Simulation summary

antifluorite Na2S (Fm-3m), (110) biaxial strain, ε = -3% by MACE-MPA-0 (machine-learned potential) => energy relative to the unstrained cell 9.434 meV/atom, mean in-plane stress, positive in tension -2.201 GPa